CuNi3 (Fmmm, no. 69)
functional: DFT (r2SCAN)
magnetic moment: 0.48 μB per atom

YPd2Al3 (P6/mmm, no. 191), (10-10)-plane biaxial strain: +3%
functional: DFT (r2SCAN)
lowest zone-center optical phonon frequency (negative if imaginary): 112.2 cm^-1

SnSc4S7 (P-3m1, no. 164)
functional: r2SCAN+rVV10
average electron effective mass: 2.33 m_0

RbNa2F3 (Immm, no. 71)
functional: PET-MAD-S 1.6 (machine-learned potential)
formation enthalpy: -2.92 eV atom⁻¹

CuIn2SbSe2 (I-4m2, no. 119), cell parameters taken from CuIn2AsSe2
functional: DFT (r2SCAN)
lowest zone-center optical phonon frequency (negative if imaginary): 23.28 cm^-1

ZrMoCN (P31m, no. 157)
functional: DFT (r2SCAN)
formation enthalpy: -0.62 eV atom⁻¹

HfTiAu2 (P4mm, no. 99), at a pressure of 2.5 GPa
functional: r2SCAN+SOC
density of states within about 0.2 eV of the Fermi energy: 0.485 states/eV per atom
Fermi velocity averaged over the Fermi surface: 4.518 10⁵ m/s

In2Al2PAs3 (R3m, no. 160)
functional: DFT (LDA)
formation enthalpy: -0.32 eV atom⁻¹

A15 Nb3Au, (110)-plane biaxial strain: +0.5%
functional: PET-MAD-S 1.6 (machine-learned potential)
total energy per atom referenced to zero strain: 0.381 meV atom⁻¹
mean in-plane stress σ∥ (positive = tensile): 0.699 GPa

Ga2AlSbAs2 (Cm)
functional: PET-OMat-S (machine-learned potential)
volume: 25.7 Å³ per atom

Y2Ir2Cu (Immm, no. 71)
functional: DFT-PBEsol
volume: 19.0 Å³ per atom

Sb2AlNAs2 (P3m1, no. 156)
functional: DFT-PBEsol
bulk modulus: 49 GPa

Sr2SiAl7 (P-4m2, no. 115)
functional: DFT-PBEsol
remark: without LO-TO splitting
maximum zone-center phonon frequency (no LO-TO splitting): 376 cm^-1

Zr2Ru3In (P4/mmm, no. 123), cell parameters taken from Ta2Ru3In
functional: r2SCAN+rVV10
density of states within about 0.2 eV of the Fermi energy: 0.336 states/eV per atom

K2ZnGeCl6 (R3, no. 146)
functional: DFT-PBEsol
volume: 30.9 Å³ per atom

RhNiCu (P3m1, no. 156)
functional: optB88-vdW
formation enthalpy: 0.06 eV atom⁻¹

Sn4SiGe3 (Cm, no. 8), -0.5% axial strain in the [001] direction
functional: DFT-PBEsol
volume: 28.1 Å³ per atom

Ba4PtP (P2/m, no. 10)
functional: r2SCAN+SOC
density of states within about 0.4 eV of the Fermi energy: 0.656 states/eV per atom

Sn2Ge3Se2TeS2 (Cm, no. 8)
functional: DFT-PBEsol
formation enthalpy: -0.27 eV atom⁻¹

CdPb2SeTe2 (I-4m2, no. 119)
functional: hybrid DFT (HSE06)
formation enthalpy: -0.39 eV atom⁻¹

In2Ga5N6Sb (R3m, no. 160)
functional: PET-OMAD-S (machine-learned potential)
c11: 202.3 GPa
c12: 89.57 GPa
c13: 46.03 GPa
c33: 181.0 GPa
c44: -38.07 GPa

LaCaPtAl (R3m, no. 160)
functional: AM05
density of states within about 0.2 eV of the Fermi energy: 1.105 states/eV per atom

V2PdAsS4 (P-3m1, no. 164)
functional: DFT-PBEsol
formation enthalpy: -0.76 eV atom⁻¹

LaSc2Cu (P4mm, no. 99), cell parameters taken from LaY2Cu
functional: HSE12s
calculated E_gap: 0.00 eV

TiGa2 (Cmmm)
functional: AM05
calculated E_gap: 0.00 eV

BeCd2Se3 (P3m1)
functional: PET-OMat-S (machine-learned potential)
volume: 25.5 Å³ per atom

TlGaSSe (P63mc, no. 186), (0001)-plane biaxial strain: +2.4%
functional: TPSSh
remark: doubtful
calculated E_gap: 0.29 eV

VRuPdAu (Pmmm, no. 47)
functional: PET-OMat-S (machine-learned potential)
Hill shear modulus: 98.48 GPa
VRH Young's modulus: 253.2 GPa
VRH Poisson's ratio: 0.285
longitudinal sound speed in the polycrystalline material: 5.082 km/s
transverse wave speed cT in a polycrystalline solid: 2.785 km/s
Debye temperature derived from elastic moduli: 375.8 K

Zn5SSe3Te (R3m)
functional: Stillinger-Weber (force field)
Hill shear modulus: 33.18 GPa
VRH Young's modulus: 87.54 GPa
c11: 144.7 GPa
c12: 66.92 GPa
c13: 50.03 GPa
c33: 113.0 GPa

LaGa2Si2 (P-3m1, no. 164)
functional: hybrid DFT (HSE06)
remark: without LO-TO splitting
maximum zone-center phonon frequency (no LO-TO splitting): 315 cm^-1

CdZn4Te5 (R3m, no. 160)
functional: DFT (r2SCAN)
lowest zone-center optical phonon frequency (negative if imaginary): 26.53 cm^-1
direction-averaged lattice contribution to the thermal conductivity at 300 K: 6.349 W/m-K
in-plane (⊥ c) lattice thermal conductivity at 300 K: 7.052 W/m-K
c-axis lattice thermal conductivity at 300 K: 4.941 W/m-K
mean κ_lat of the monoisotopic crystal at T = 300 K: 6.527 W/m-K

ScPd2Cu (I4/mmm, no. 139)
functional: r2SCAN+SOC
formation enthalpy: -0.70 eV atom⁻¹